## (20-1)-oriented monoclinic PdSi3Y3 surface in C2/m
RPBE results
hydrogen adsorption energy calculated with the RPBE functional: -0.35 eV

## tetragonal Mo8W in I4/mmm, slab: large
RPBE results
hydrogen adsorption energy calculated with the RPBE functional: -0.62 eV
CO adsorption energy (RPBE): -1.53 eV
difference in adsorption energy (H minus CO) calculated with the RPBE functional: 0.91 eV

## Zn3CrN4 in Pmn21, (010) surface
RPBE results
hydrogen adsorption energy calculated with the RPBE functional: -0.52 eV

## orthorhombic Ge4La3Pd4 in Immm
RPBE results
hydrogen adsorption energy calculated with the RPBE functional: -0.365 eV
CO adsorption energy (RPBE): -0.90 eV
difference in adsorption energy (H minus CO) calculated with the RPBE functional: 0.53 eV

## Ta2CAs in P63/mmc, (0001) surface
RPBE results
hydrogen adsorption energy calculated with the RPBE functional: -0.83 eV

## BaMg5Ga2 in Immm
RPBE results
hydrogen adsorption energy calculated with the RPBE functional: -0.34 eV

## orthorhombic Ni5Si2 in Cccm
RPBE results
hydrogen adsorption energy calculated with the RPBE functional: -0.63 eV
OH adsorption energy (RPBE): -0.34 eV

## orthorhombic Cu2GeSeTe2 in Imm2
RPBE results
remark: +0.14 eV on another face
hydrogen adsorption energy calculated with the RPBE functional: 0.58 eV

## (110)-oriented CsCl-type ScZn surface
RPBE results
hydrogen adsorption energy calculated with the RPBE functional: -0.74 eV
sulfur adsorption energy calculated with the RPBE functional: -2.71 eV
RPBE adsorption energy difference E_ads(H) − E_ads(S): 1.96 eV

## Pt5PbSi in P4/mmm, (001) surface
RPBE results
hydrogen adsorption energy calculated with the RPBE functional: -0.42 eV
OH adsorption energy (RPBE): 0.61 eV
difference in adsorption energy (H minus OH) calculated with the RPBE functional: -1.03 eV

## L10 FeNi in P4/mmm, (101) surface, slab: large
RPBE results
hydrogen adsorption energy calculated with the RPBE functional: -0.48 eV
sulfur adsorption energy calculated with the RPBE functional: -1.766 eV
RPBE adsorption energy difference E_ads(H) − E_ads(S): 1.28 eV

## (010)-oriented orthorhombic AgPt4Tb surface in Cmmm, slab: large
RPBE results
hydrogen adsorption energy calculated with the RPBE functional: -0.21 eV
sulfur adsorption energy calculated with the RPBE functional: -2.141 eV
RPBE adsorption energy difference E_ads(H) − E_ads(S): 1.93 eV

## (10-10)-oriented alpha-tungsten monocarbide surface
RPBE results
hydrogen adsorption energy calculated with the RPBE functional: -1.35 eV

## (110)-oriented orthorhombic N2O3Ti3 surface in Cmcm
RPBE results
hydrogen adsorption energy calculated with the RPBE functional: -0.26 eV

## (017)-oriented orthorhombic Pd3Pt4 surface in Immm
RPBE results
hydrogen adsorption energy calculated with the RPBE functional: -0.42 eV

## (010)-oriented orthorhombic AsGaY2 surface in Cmcm
RPBE results
hydrogen adsorption energy calculated with the RPBE functional: -0.27 eV